- trigonal ordered W0.5Mo0.5SeTe [No. 156], biaxially strained by +1% in the (0001) plane: rev-vdW-DF2 perpendicular strain ε_⊥ along the (0001) normal -0.462 %